Computed values

We ran HSE03 on In substituting for Zn in hexagonal Zr$_5$ZnSn$_3$ in P6$_3$/mcm, no. 193 (1 in every 4 substituted) and found that its D(E) averaged from about 0.4 eV below to about 0.4 eV above E$_F$ is 0.611 states/eV per atom.

When the neutral O self-interstitial in tetragonal perovskite SrNbO$_3$ in I4/mcm, no. 140 (30-atom simulation cell) is calculated with optB88-vdW, the D(E) averaged from about 0.4 eV below to about 0.4 eV above E$_F$ is 0.232 states/eV per atom.

When Sr4LiHgPd8Sb6 in I-42m is calculated with TM, the D(E) averaged from about 0.4 eV below to about 0.4 eV above E$_F$ is 0.443 states/eV per atom.

We ran PBEsol on Sr substituting for Ba in rhombohedral Ba$_2$PdCuAl$_6$ in R-3m, no. 166 (1 in every 8 substituted) and found that its D(E) averaged from about 0.4 eV below to about 0.4 eV above E$_F$ is 0.314 states/eV per atom.

When monoclinic Ta$_4$CrRh in P2/m, no. 10 is calculated with AM05, the D(E) averaged from about 0.4 eV below to about 0.4 eV above E$_F$ is 0.672 states/eV per atom.

We ran PBEsol on I substituting for Se (site 1 of 2) in monoclinic Pd$_5$Se$_4$ in P2$_1$/c, no. 14 (1 in every 16 substituted) and found that its D(E) averaged from about 0.4 eV below to about 0.4 eV above E$_F$ is 0.445 states/eV per atom.

When Hf2Nb3C5 in C2/m is calculated with mBEEF, the D(E) averaged from about 0.4 eV below to about 0.4 eV above E$_F$ is 0.281 states/eV per atom.

When Au substituting for Ni in tetragonal nickel monoaluminide in I4$_1$/amd, no. 141 (1 in every 18 substituted) is calculated with r2SCAN, the D(E) averaged from about 0.4 eV below to about 0.4 eV above E$_F$ is 0.246 states/eV per atom.

When W substituting for Sc in Heusler ScPd$_2$Sn in Fm-3m, no. 225 (1 in every 8 substituted) is calculated with TM, the D(E) averaged from about 0.4 eV below to about 0.4 eV above E$_F$ is 0.453 states/eV per atom.

When In substituting for Nb in trigonal niobium(II) sulfide in P3m1, no. 156 (1 in every 18 substituted) is calculated with vdW-DF3-opt2, the D(E) averaged from about 0.4 eV below to about 0.4 eV above E$_F$ is 0.649 states/eV per atom.

When monoclinic YAg$_5$Al$_7$ in C2, no. 5 is calculated with MVS, the D(E) averaged from about 0.4 eV below to about 0.4 eV above E$_F$ is 0.228 states/eV per atom.

We ran TM on hexagonal Ti$_4$GaAlN$_2$ in P-6m2, no. 187 and found that its D(E) averaged from about 0.4 eV below to about 0.4 eV above E$_F$ is 0.432 states/eV per atom.

We ran HSE06 on a neutral Pd vacancy in tetragonal LaPd$_2$O$_4$ in I4$_1$/a, no. 88 (28-atom simulation cell) and found that its D(E) averaged from about 0.4 eV below to about 0.4 eV above E$_F$ is 0.396 states/eV per atom.

We ran HSE06 on a neutral Ti vacancy in tetragonal Ti$_4$MnSe$_8$ in I-4m2, no. 119 (26-atom simulation cell) and found that its D(E) averaged from about 0.4 eV below to about 0.4 eV above E$_F$ is 0.081 states/eV per atom, its spin polarization near the Fermi level is 54.57 %, its net μ$_{spin}$ per cell is 9.999 μB and its highest spin magnetic moment among all atomic sites is 4.315 μB.

When orthorhombic Ir$_5$Rh$_3$ in Cmmm, no. 65 is calculated with r2SCAN, the D(E) averaged from about 0.4 eV below to about 0.4 eV above E$_F$ is 1.050 states/eV per atom.

When Mo substituting for Y (site 2 of 2) in YSi3 in I4/mmm (6.25% Mo) is calculated with vdW-DF-cx, the D(E) averaged from about 0.4 eV below to about 0.4 eV above E$_F$ is 0.366 states/eV per atom.